Relaxed structures from a DFT study of Si2H6 adsorbed on Si-terminated tetragonal WSi2(112) precovered with 12.9 O per nm²

They can include metastable forms and reference structures, such as a clean host or a free molecule. Learned potentials proposed many of the starting structures, and made any amorphous part.

A slab (H6O16Si62W24), relaxed in rev-vdW-DF2 with the first 48 atoms held:
108
Lattice="12.8777 0 0 -3.2607 9.6582 0 0 0 27.5" pbc="T T F"
Si 3.079 3.092 6
Si 9.518 3.092 6
Si -0.154 6.311 6
Si 6.285 6.311 6
Si 3.051 9.531 6
Si 9.49 9.531 6
Si 5.51 2.3 6.67
Si 11.949 2.3 6.67
Si 2.276 5.519 6.67
Si 8.715 5.519 6.67
Si -0.957 8.739 6.67
Si 5.482 8.739 6.67
W 1.479 1.485 7.322
W 7.918 1.485 7.322
W 4.685 4.705 7.322
W 11.124 4.705 7.322
W 1.451 7.924 7.322
W 7.89 7.924 7.322
Si 3.887 0.671 7.973
Si 10.326 0.671 7.973
Si 0.654 3.89 7.973
Si 7.093 3.89 7.973
Si 3.86 7.109 7.973
Si 10.299 7.109 7.973
Si 3.085 3.098 8.643
Si 9.524 3.098 8.643
Si -0.148 6.317 8.643
Si 6.29 6.317 8.643
Si 3.057 9.537 8.643
Si 9.496 9.537 8.643
W 5.493 2.283 9.294
W 11.932 2.283 9.294
W 2.26 5.503 9.294
W 8.699 5.503 9.294
W -0.973 8.722 9.294
W 5.465 8.722 9.294
Si 1.462 1.468 9.946
Si 7.901 1.468 9.946
Si 4.668 4.688 9.946
Si 11.107 4.688 9.946
Si 1.435 7.907 9.946
Si 7.874 7.907 9.946
Si 3.893 0.676 10.616
Si 10.332 0.676 10.616
Si 0.66 3.896 10.616
Si 7.099 3.896 10.616
Si 3.866 7.115 10.616
Si 10.304 7.115 10.616
W 9.522 3.08 11.186
W -0.159 6.327 11.188
W 6.279 6.325 11.226
W 3.068 9.523 11.186
W 9.495 9.536 11.213
W 3.102 3.121 11.251
Si 5.529 2.305 12.016
Si 2.143 5.479 12.027
Si 8.703 5.561 12.023
Si 11.851 2.217 12.066
Si 5.379 8.658 12.098
Si -0.979 8.824 12.063
Si 8.058 1.483 12.541
Si 4.896 4.653 12.501
Si 11.18 4.752 12.533
Si 1.569 7.957 12.55
Si 8.033 7.946 12.589
Si 1.648 1.593 12.667
W 7.243 3.852 13.144
W 10.41 7.113 13.136
W 10.317 0.548 13.241
W 4.04 0.683 13.181
W 0.517 3.87 13.189
W 3.782 6.965 13.279
O 6.009 0.635 14.452
O 9.165 3.852 14.475
O -0.52 7.087 14.563
Si -0.689 2.261 14.714
O 3.183 5.844 14.746
Si 5.632 8.598 14.704
O 12.318 0.541 14.754
Si 6.947 5.657 14.773
Si -2.769 8.871 14.844
Si 9.693 5.448 14.928
Si 6.668 2.182 14.984
Si 9.498 2.232 14.977
O 5.928 6.937 14.969
Si 0.064 8.672 14.954
Si 2.917 8.696 14.985
Si 3.908 2.321 15.104
Si 2.027 4.645 15.053
Si -0.367 5.446 15.07
O 8.272 5.92 15.734
O -1.379 9.217 15.713
O 10.934 2.459 15.834
O 2.932 3.437 15.779
O 1.487 8.437 15.847
O 4.371 8.813 15.816
O 8.078 1.971 15.86
O 5.33 2.543 15.931
O 11.04 5.275 15.885
O 0.925 5.333 16.129
H 9.226 8.33 16.425
H 0.573 2.075 16.806
H 7.191 9.321 17.198
Si 8.6 9.079 17.626
Si 0.239 1.36 18.082
H 8.648 8.065 18.718
H 1.511 0.968 18.753
H -0.561 2.26 18.957

A slab (H6O16Si62W24), relaxed in rev-vdW-DF2 with the first 48 atoms held:
108
Lattice="12.8777 0 0 -3.2607 9.6582 0 0 0 27.5" pbc="T T F"
Si 3.079 3.092 6
Si 9.518 3.092 6
Si -0.154 6.311 6
Si 6.285 6.311 6
Si 3.051 9.531 6
Si 9.49 9.531 6
Si 5.51 2.3 6.67
Si 11.949 2.3 6.67
Si 2.276 5.519 6.67
Si 8.715 5.519 6.67
Si -0.957 8.739 6.67
Si 5.482 8.739 6.67
W 1.479 1.485 7.322
W 7.918 1.485 7.322
W 4.685 4.705 7.322
W 11.124 4.705 7.322
W 1.451 7.924 7.322
W 7.89 7.924 7.322
Si 3.887 0.671 7.973
Si 10.326 0.671 7.973
Si 0.654 3.89 7.973
Si 7.093 3.89 7.973
Si 3.86 7.109 7.973
Si 10.299 7.109 7.973
Si 3.085 3.098 8.643
Si 9.524 3.098 8.643
Si -0.148 6.317 8.643
Si 6.29 6.317 8.643
Si 3.057 9.537 8.643
Si 9.496 9.537 8.643
W 5.493 2.283 9.294
W 11.932 2.283 9.294
W 2.26 5.503 9.294
W 8.699 5.503 9.294
W -0.973 8.722 9.294
W 5.465 8.722 9.294
Si 1.462 1.468 9.946
Si 7.901 1.468 9.946
Si 4.668 4.688 9.946
Si 11.107 4.688 9.946
Si 1.435 7.907 9.946
Si 7.874 7.907 9.946
Si 3.893 0.676 10.616
Si 10.332 0.676 10.616
Si 0.66 3.896 10.616
Si 7.099 3.896 10.616
Si 3.866 7.115 10.616
Si 10.304 7.115 10.616
W 3.103 3.118 11.249
W 9.521 3.081 11.187
W -0.158 6.325 11.189
W 6.277 6.326 11.217
W 3.068 9.522 11.184
W 9.497 9.537 11.219
Si 5.529 2.305 12.018
Si 2.147 5.48 12.037
Si 8.688 5.565 12.033
Si 11.852 2.216 12.066
Si 5.381 8.666 12.084
Si -0.966 8.816 12.052
Si 8.053 1.489 12.543
Si 4.899 4.652 12.507
Si 11.176 4.75 12.533
Si 1.579 7.951 12.552
Si 8.024 7.951 12.589
Si 1.646 1.591 12.662
W 10.408 7.118 13.129
W 10.312 0.555 13.246
W 4.045 0.676 13.178
W 0.517 3.87 13.186
W 7.234 3.85 13.151
W 3.805 6.965 13.272
O 6.013 0.62 14.447
O 9.146 3.865 14.48
O -0.516 7.084 14.56
Si -0.731 2.257 14.696
Si 5.627 8.609 14.691
Si -2.701 8.953 14.717
O 12.317 0.536 14.839
O 3.196 5.843 14.759
Si 9.668 5.47 14.93
Si 6.863 5.582 14.914
O 5.913 6.95 14.868
Si 6.662 2.167 14.977
Si 9.491 2.248 14.989
Si 2.03 4.651 15.04
Si 0.078 8.661 14.955
Si 2.929 8.682 14.985
Si 3.901 2.307 15.097
Si -0.377 5.442 15.068
O 8.263 5.931 15.748
O -1.379 9.229 15.688
O 10.926 2.488 15.836
O 2.943 3.442 15.77
O 1.498 8.422 15.849
O 4.379 8.808 15.825
O 8.067 1.975 15.866
O 5.321 2.504 15.944
O 11.026 5.287 15.872
O 0.922 5.33 16.12
H 5.904 4.983 16.332
Si 5.993 5.13 17.876
H 2.861 5.572 18.109
H 6.451 6.533 18.086
H 7.066 4.165 18.243
H 3.53 3.268 18.678
Si 3.872 4.711 18.781
H 3.987 5.096 20.221

A slab (H6O16Si62W24), relaxed in rev-vdW-DF2 with the first 48 atoms held:
108
Lattice="12.8777 0 0 -3.2607 9.6582 0 0 0 27.5" pbc="T T F"
Si 3.079 3.092 6
Si 9.518 3.092 6
Si -0.154 6.311 6
Si 6.285 6.311 6
Si 3.051 9.531 6
Si 9.49 9.531 6
Si 5.51 2.3 6.67
Si 11.949 2.3 6.67
Si 2.276 5.519 6.67
Si 8.715 5.519 6.67
Si -0.957 8.739 6.67
Si 5.482 8.739 6.67
W 1.479 1.485 7.322
W 7.918 1.485 7.322
W 4.685 4.705 7.322
W 11.124 4.705 7.322
W 1.451 7.924 7.322
W 7.89 7.924 7.322
Si 3.887 0.671 7.973
Si 10.326 0.671 7.973
Si 0.654 3.89 7.973
Si 7.093 3.89 7.973
Si 3.86 7.109 7.973
Si 10.299 7.109 7.973
Si 3.085 3.098 8.643
Si 9.524 3.098 8.643
Si -0.148 6.317 8.643
Si 6.29 6.317 8.643
Si 3.057 9.537 8.643
Si 9.496 9.537 8.643
W 5.493 2.283 9.294
W 11.932 2.283 9.294
W 2.26 5.503 9.294
W 8.699 5.503 9.294
W -0.973 8.722 9.294
W 5.465 8.722 9.294
Si 1.462 1.468 9.946
Si 7.901 1.468 9.946
Si 4.668 4.688 9.946
Si 11.107 4.688 9.946
Si 1.435 7.907 9.946
Si 7.874 7.907 9.946
Si 3.893 0.676 10.616
Si 10.332 0.676 10.616
Si 0.66 3.896 10.616
Si 7.099 3.896 10.616
Si 3.866 7.115 10.616
Si 10.304 7.115 10.616
W 9.523 3.079 11.185
W -0.159 6.327 11.187
W 6.279 6.325 11.227
W 3.069 9.523 11.187
W 9.494 9.536 11.212
W 3.102 3.122 11.251
Si 5.529 2.303 12.018
Si 2.142 5.479 12.025
Si 8.702 5.563 12.022
Si 11.852 2.215 12.064
Si 5.379 8.656 12.1
Si -0.98 8.828 12.062
Si 8.06 1.482 12.544
Si 4.897 4.652 12.501
Si 11.179 4.752 12.53
Si 8.035 7.947 12.593
Si 1.567 7.958 12.551
Si 1.648 1.595 12.669
W 7.245 3.851 13.145
W 10.411 7.116 13.132
W 10.319 0.547 13.248
W 4.039 0.683 13.183
W 0.517 3.87 13.186
W 3.777 6.963 13.281
O 6.008 0.635 14.456
O 9.166 3.846 14.47
O -0.517 7.086 14.554
Si -0.715 2.257 14.689
O 3.181 5.839 14.744
Si 5.631 8.592 14.704
O 12.339 0.551 14.782
Si 6.95 5.652 14.777
Si 9.693 5.442 14.912
Si -2.768 8.872 14.858
Si 6.668 2.183 14.985
Si 9.502 2.229 14.991
O 5.941 6.937 14.982
Si 0.061 8.671 14.959
Si 2.915 8.696 14.986
Si 3.904 2.319 15.109
Si 2.023 4.639 15.055
Si -0.367 5.447 15.062
O 8.279 5.904 15.741
O -1.376 9.199 15.731
O 10.94 2.474 15.836
O 2.925 3.432 15.784
O 1.486 8.435 15.849
O 4.371 8.809 15.815
O 8.076 1.973 15.864
O 5.328 2.546 15.93
O 11.037 5.285 15.88
O 0.922 5.338 16.126
H 9.18 8.246 16.282
Si 8.931 8.427 17.799
H 7.454 8.249 17.91
H 12.569 0.185 18.073
H -1.206 6.986 18.418
H 9.744 5.465 18.625
Si 10.267 6.832 18.886
H 10.182 7.14 20.344

A slab (H6O16Si62W24), relaxed in rev-vdW-DF2 with the first 48 atoms held:
108
Lattice="12.8777 0 0 -3.2607 9.6582 0 0 0 27.5" pbc="T T F"
Si 3.079 3.092 6
Si 9.518 3.092 6
Si -0.154 6.311 6
Si 6.285 6.311 6
Si 3.051 9.531 6
Si 9.49 9.531 6
Si 5.51 2.3 6.67
Si 11.949 2.3 6.67
Si 2.276 5.519 6.67
Si 8.715 5.519 6.67
Si -0.957 8.739 6.67
Si 5.482 8.739 6.67
W 1.479 1.485 7.322
W 7.918 1.485 7.322
W 4.685 4.705 7.322
W 11.124 4.705 7.322
W 1.451 7.924 7.322
W 7.89 7.924 7.322
Si 3.887 0.671 7.973
Si 10.326 0.671 7.973
Si 0.654 3.89 7.973
Si 7.093 3.89 7.973
Si 3.86 7.109 7.973
Si 10.299 7.109 7.973
Si 3.085 3.098 8.643
Si 9.524 3.098 8.643
Si -0.148 6.317 8.643
Si 6.29 6.317 8.643
Si 3.057 9.537 8.643
Si 9.496 9.537 8.643
W 5.493 2.283 9.294
W 11.932 2.283 9.294
W 2.26 5.503 9.294
W 8.699 5.503 9.294
W -0.973 8.722 9.294
W 5.465 8.722 9.294
Si 1.462 1.468 9.946
Si 7.901 1.468 9.946
Si 4.668 4.688 9.946
Si 11.107 4.688 9.946
Si 1.435 7.907 9.946
Si 7.874 7.907 9.946
Si 3.893 0.676 10.616
Si 10.332 0.676 10.616
Si 0.66 3.896 10.616
Si 7.099 3.896 10.616
Si 3.866 7.115 10.616
Si 10.304 7.115 10.616
W 9.522 3.08 11.187
W -0.159 6.325 11.189
W 6.277 6.325 11.225
W 3.069 9.523 11.185
W 9.496 9.536 11.219
W 3.101 3.12 11.251
Si 5.529 2.303 12.017
Si 2.142 5.479 12.034
Si 8.701 5.561 12.021
Si 11.85 2.213 12.068
Si 5.379 8.661 12.095
Si -0.966 8.817 12.052
Si 8.057 1.484 12.546
Si 4.895 4.65 12.499
Si 11.177 4.748 12.534
Si 8.025 7.949 12.585
Si 1.574 7.955 12.552
Si 1.645 1.59 12.663
W 7.239 3.853 13.143
W 10.41 7.117 13.127
W 10.313 0.551 13.249
W 4.042 0.68 13.18
W 0.513 3.869 13.186
W 3.79 6.963 13.28
O 6.003 0.635 14.452
O 9.147 3.866 14.48
O -0.522 7.088 14.559
Si -0.73 2.259 14.702
O 3.179 5.836 14.741
Si 5.625 8.604 14.706
Si -2.711 8.952 14.718
O 12.305 0.535 14.83
Si 6.928 5.661 14.768
Si 9.679 5.466 14.93
O 5.886 6.931 14.935
Si 6.658 2.185 14.986
Si 9.489 2.247 14.993
Si 0.069 8.666 14.958
Si 2.923 8.699 14.987
Si 3.895 2.314 15.111
Si 2.021 4.642 15.054
Si -0.379 5.447 15.068
O 8.255 5.958 15.71
O -1.388 9.24 15.68
O 10.925 2.489 15.835
O 2.913 3.428 15.777
O 1.493 8.429 15.845
O 4.373 8.831 15.817
O 8.065 1.979 15.862
O 5.319 2.547 15.927
O 11.027 5.283 15.876
O 0.917 5.338 16.122
H 3.198 6.512 17.676
H -0.5 7.366 17.838
H 2.798 8.688 18.672
Si 2.558 7.22 18.825
H -0.016 5.317 19.05
Si 0.261 6.781 18.984
H 3.232 6.77 20.082
H -0.262 7.415 20.235
